Calculated properties

r2SCAN+rVV10 run on supported W2 cluster on SiO₂(101) in the α-cristobalite phase (NH₂ density 4.9 nm⁻²), lowest flat-lying form (remark: the surface is metastable, as it has a lower form; the flat form isn't level) finished: r_min(W-W) within the cluster = 2.12 Å, shortest distance to a surface N atom = 2.23 Å, overall charge state of the cluster from Bader charge analysis = 0.05 e, net spin magnetization of the cluster by Hirshfeld partitioning = 0.1 Bohr magnetons, adhesion energy relative to the free cluster frozen in its supported geometry (positive = bound) = 1.89 eV
PBE0-D3(BJ)//ωB97X-D3(BJ) run on the gas-phase ion-pair formation e⁻ + TiH2Cl → TiH2⁺ (rearranged) + Cl⁻ + e⁻ (remark: not checked against measurements) finished: thermodynamic energy threshold E_thr at 0 K = 7.99 eV
PBE0-D3(BJ)//ωB97X-D3(BJ) run on C–O bond cleavage on electron attachment to gas-phase CO giving O⁻ and neutral C (remark: not checked against measurements) finished: thermodynamic energy threshold E_thr at 0 K = 9.56 eV
optB88-vdW//rev-vdW-DF2 run on N2 adsorbed on Si-terminated Mo5Si3(110) (remark: the same calculation in rev-vdW-DF2 missed its lab check) finished: adsorption energy, with more negative values meaning stronger binding = -0.50 eV, formation energy relative to NH₃(g) and H₂(g) = 1.05 eV
HSE06-D3(BJ)//r2SCAN+rVV10 run on hydroxylated m-ZrO₂(1̄11), bridging OH coverage 4.5 nm⁻², reaction C6H6N* + H* → aniline at a full inhibitor layer of aniline (bound by aniline + OH* → C6H6N* + H2O; 2.3 per nm²), 1.33 nm² cell (remark: r2SCAN+rVV10 missed its lab check on layers' densities and losses) finished: energy barrier = 0.33 eV, reaction energy to the adsorbed products = -0.12 eV, ΔE_rxn (separated products) = 1.80 eV, energy of desorption of the volatile product = 1.91 eV
GGA-PBEsol run on Pt_5 on clean GaN(101̄0), lowest form found, unreacted with the surface (remark: the same calculation in r2SCAN+rVV10 missed its lab check; a larger cell may hold a lower, longer shape) finished: average adatom–adatom binding energy per atom of the cluster, isolated-adatom reference (positive = attractive) = 0.90 eV, reaction energy for cluster(N) → cluster(N−1) + isolated adatom, all adsorbed = 1.26 eV, formation energy per atom relative to the bulk metal = 1.28 eV, E_frag (3 + 2 atoms, fragments adsorbed) = 2.15 eV
optB86b-vdW run on monolayer of GaS atop a polar Ga₂S₃ monolayer isostructural with α-In₂Se₃, 1×1 on 1×1 cells, the polar layer strained to fit, the polar layer's dipole towards GaS, which lies on its fourfold side (remark: not checked against measurements) finished: energy per unit area required to separate the layers = 19.37 meV Å⁻², vertical separation between the closest atomic planes of neighboring layers = 3.120 Å, electrostatic potential difference (top vacuum minus bottom vacuum) = 1.433 V
ωB97M-V//r2SCAN+rVV10 run on SiMe2(NMe2)2 adsorbed on hydroxylated anatase TiO2(001), with 4.7 terminal OH per nm², coverage 0.78 per nm², intact (remark: not checked against measurements; the real surface's reconstruction is left out; at best metastable, as a reacted form is lower in r2SCAN+rVV10) finished: Ead (negative values indicate attraction to the surface) = -1.06 eV
LAK on r2SCAN geometries run on amorphous mixed oxide of indium, gallium and zinc in the atomic proportions 4:2:3, O atom (bonded to 2 In and 1 Ga; to 1 In and 1 Ga without the defect; 3.77 Å from the defect) at an O vacancy holding two H (charge +2; as one H on metal and a hydroxyl; the missing O was bonded to 3 In and 1 Zn; nearest metals In at 2.0 Å, Zn at 2.1 Å, In at 2.3 Å, In at 2.7 Å and Ga at 3.1 Å) (remark: such values missed their lab check; a learned potential made the glass) finished: NQCC C_Q for ¹⁷O = 5.45 MHz
TASK run on O vacancy near the SiO₂/4H-SiC(112̄0) interface, 4.9 Å into the amorphous SiO2 from interface 1, at a site bonded to 2 Si (remark: one site in one model; not converged with the cell's size; the same calculation in HSE06 missed its lab check) finished: defect level (+2/0) above EV of 4H-SiC = 1.11 eV
rev-vdW-DF2 run on monolayer MoSe2 on a polar monolayer of CuBiP2Se6, 2×2 on 1×1 cells, the polar layer strained to fit, the polar layer's dipole away from MoSe2, which lies on its side without the Cu (remark: not checked against measurements) finished: energy per unit area required to separate the layers = 17.53 meV Å⁻², vertical separation between the closest atomic planes of neighboring layers = 3.350 Å, electrostatic potential difference (top vacuum minus bottom vacuum) = -0.346 V
HSE run on 4H-SiC (space group P63mc), interstitial O next to interstitial O, 4H polytype, charge +1, spin 1/2, about Cs symmetry, nucleus: C with 4 Si at 1.87 to 1.90 Å, 2.93 Å from the atom with the most spin, mean of 2 alike (remark: this charge is never the stable one) finished: smallest-magnitude principal value of the ¹³C hyperfine tensor = 10.6 MHz, principal ¹³C hyperfine coupling constant of intermediate magnitude = 10.9 MHz, largest-magnitude principal value of the ¹³C hyperfine tensor = 18.7 MHz, core-polarization correction to the ¹³C Fermi-contact hyperfine coupling = -2.31 MHz
r²SCAN run on amorphous In-Ga-Zn oxide (In:Ga:Zn = 1:3:2), Ga atom (bonded to 4 O; 3.95 Å from the defect) at interstitial H (charge -1; as a hydroxyl; nearest metals Zn at 2.6 Å, In at 2.6 Å, In at 2.7 Å, Ga at 3.0 Å and Ga at 3.1 Å) (remark: not checked against measurements; a learned potential made the glass; metals trap two of the electrons, and in HSE06 such forms are almost never as stable as charge +1; without the cell's charged background, about 0.2 eV higher per unit of positive charge; with the core hole its sign may differ) finished: initial-state Ga 1s core-level shift (CLS) from the mean Ga binding energy in the defect-free film = 0.09 eV, Ga 1s binding energy shift in the initial-state approximation, relative to the same atom without the defect = 0.01 eV
rev-vdW-DF2 run on atomic H adsorbed on Al/Ni-terminated NiAl(110) precovered with 1.8 Ni(Cp) per nm², 1.64 nm² cell finished: closest H(ads)–Ni(surf) contact = 1.69 Å
r²SCAN run on Pd atom occupying an Ta site in amorphous Ta₂N, mean over sites (remark: a learned potential made the glass) finished: electrons lost by Pd according to Bader charge analysis = -0.51 e, volume of the Bader basin of Pd = 17.6 Å3, atomic magnetic moment of Pd = 0.0 Bohr magnetons, separation of the palladium atom from its closest neighbor = 2.19 Å
DD-PBE0 on HSE06 geometries run on monoclinic gallium sesquioxide, As-for-O substitution, charge +2, spin 1/2, on the O site with 3 Ga at a mean 1.91 Å, about C1 symmetry, nucleus: Ga with 5 O at 1.91 to 2.07 Å and 1 As at 2.48 Å, 2.48 Å from the atom with the most spin (remark: this charge is never the stable one; the isotropic part lacks core polarization) finished: isotropic hf interaction constant a of ⁶⁹Ga = 211 MHz, ⁶⁹Ga anisotropic hyperfine parameter b (A∥ = a + 2b) = 18.7 MHz
HSE06 on r2SCAN geometries run on amorphous mixed oxide of indium, gallium and zinc in the atomic proportions 2:1:1, O atom (bonded to 2 In and 1 Zn; to 3 In and 1 Zn without the defect; 2.42 Å from the defect) at an O vacancy (charge 0; the missing O was bonded to 4 In; nearest metals In at 1.9 Å, In at 2.2 Å, In at 2.6 Å, In at 2.7 Å and Zn at 3.2 Å) (remark: such values missed their lab check; a learned potential made the glass) finished: NQCC C_Q for ¹⁷O = 3.88 MHz
rev-vdW-DF2 run on reaction CH₃CH(CH₃)NC(CH₃)O* + O* → CH₃CH(CH₂)NC(CH₃)O* + OH* on the Co(0001) surface finished: r(C···H) of the scissile bond in the transition structure = 1.52 Å, H-O bond length in the transition state (forming bond) = 1.16 Å, ν_imag of the transition state (magnitude, slab frozen) = 1216 cm-1, Q_ads^TS (Bader, net) = -1.50 e, ZPE correction to Ea,fwd = -0.18 eV
r2SCAN-D4/SMD//B3LYP-D4 run on the aqueous cleavage of the Si-Si bond of SiH2(SiH3)-SiH3 (a cluster model of silicon) by HF with acetic acid, 3 further explicit waters, etchant at 1 mol/L, its parts already together, associative path (remark: this method missed its lab check) finished: largest free energy barrier at 25 °C measured from the reactants or any preceding minimum = 102.1 kJ/mol, log10 k (Eyring, per bond, k in s⁻¹, 25 °C, 1 M preassociated etchant) = -5.1
ωB97M-V without VV10//ωB97X-D3(BJ) run on gaseous C3H8, name: propane finished: μ_tot = 0.09 D, isotropic static electronic polarizability = 6.10 Å3
a mean-field microkinetic model on RPBE//rev-vdW-DF2 (worse than guessing on published processes) run on thermal ALD of Mo on Mo(110) from MoF5, then NH3, then H2, doses: 10 Pa for 2 s then 100 Pa for 10 s then 100 Pa for 10 s, with 5 s purges (remark: this model missed its lab check; no growth of Mo; that may be false, as this functional puts deposition too far uphill) finished: net Mo growth per cycle at 100 °C = 0.00 atoms/nm², net Mo growth per cycle at 200 °C = 0.010 atoms/nm²
r2SCAN+rVV10//rev-vdW-DF2 run on the reaction CH3C(CH2)OH* → CH3C(CH)OH* + H* on Ir(111) (remark: the same calculation in rev-vdW-DF2 missed its lab check) finished: activation energy from the adsorbed reactant = 0.51 eV, saddle-point energy with respect to the gaseous reactant = -1.38 eV
ωB97M-V//r2SCAN+rVV10 run on SiH₃(NiPr₂) adsorbed on germanium (100)-(2×1) terminated with one H per dimer atom, coverage 0.78 per nm², intact (remark: not checked against measurements) finished: Ead (negative values indicate attraction to the surface) = -0.59 eV
r2SCAN+rVV10 run on TiN(100) (clean surface), surface Ti atom (bonded to 5 N, and to N of the adsorbate; 0.2 Å above the adsorbate-free surface's top heavy atom) beside intact adsorbed NH2, coverage 0.86 per nm² finished: shortest Ti–N bond length = 2.12 Å, longest Ti–N bond length = 2.31 Å, distance from surface Ti to the bonded N atom of the adsorbate = 1.94 Å
HISS run on interstitial O in amorphous InGaZnO4 of low density (4.75 g/cm³), at a site where it rests at charge 0 as a peroxide ion, with O bonded to Ga at 1.94 Å, Zn at 2.21 Å, and O bonded to Ga at 2.05 Å, In at 2.21 Å (remark: a learned potential made the glass; not checked against measurements, and a related check on crystals missed; a single hole may be bound too weakly; one site in one model; includes a lasting rearrangement of the glass) finished: effective electron correlation energy (U) = 0.02 eV
ωB97X-D3(BJ) run on gaseous Rh(C2H5)(cod), cod: 1,5-cyclooctadiene finished: μ_tot = 0.71 D
vdW-DF2 run on Pt(111) with adsorbed WF₆ and no other surface species or termination layer, coverage 0.94 per nm², intact (remark: the same calculation in r2SCAN+rVV10 missed its lab check) finished: Ead (negative values indicate attraction to the surface) = -0.33 eV
ωB97M-V//ωB97X-D3(BJ) run on gas-phase ion-pair formation e⁻ + BMe(NMe2)2 → BMe(NMe2)⁺ + NMe2⁻ + e⁻ (remark: not checked against measurements) finished: thermodynamic energy threshold E_thr at 0 K = 9.77 eV
HSE06 ΔSCF on r2SCAN+rVV10 geometries run on amorphous Al2O3 with 7.2 F per nm², surface O atom (bonded to H and 2 Al; donating an H bond to F; 2.0 Å below the adsorbate-free surface's top heavy atom) beside reacted HF (split into F (on Al) and H (on O)), coverage 0.90 per nm² (remark: its lab check passed, but had no case like this; one small patch, and a learned potential made the glass; the surface is metastable, as it has a lower form; other products may be lower) finished: O 1s binding energy (referenced to the vacuum level of the adsorbate-free surface, calibrated to one measured line) = 539.64 eV, ΔEB(O 1s) relative to the substrate line = 1.92 eV
r2SCAN+rVV10 run on B₂H₆ on bare C-type (bixbyite) In₂O₃(111), coverage 0.56 per nm², intact (remark: at best metastable, as a reacted form is lower in r2SCAN+rVV10) finished: net Bader charge of the adsorbate = 0.01 e, E_vac(after adsorption) − E_vac(before adsorption) = -0.19 eV
HISS run on interstitial O in amorphous Ga-Zn oxide (Ga:Zn = 2:1), at a site where it rests at charge 0 as a peroxide ion, with O bonded to Ga at 1.86 Å, Ga at 1.92 Å, and O bonded to Ga at 2.04 Å, Zn at 2.11 Å (remark: a learned potential made the glass; not checked against measurements, and a related check on crystals missed; a single hole may be bound too weakly; one site in one model; a lower form of another sort isn't counted) finished: E_CBM - E(0/1−) = 1.73 eV, E_CBM - E(1−/2−) = 2.67 eV, E(0/1−) - E_VBM = 1.97 eV, E(1−/2−) - E_VBM = 1.03 eV
B2GP-PLYP-D3(BJ)//ωB97X-D3(BJ) run on gas-phase dissociation InMe2F → InMeF + CH3 (remark: not checked against measurements) finished: bond dissociation energy D_0 = 2.59 eV